TiS2 (space group P-3m1)
functional: PBE+D3(BJ)
remark: doubtful
density of states within about 0.2 eV of the Fermi energy: 0.176 states/eV per atom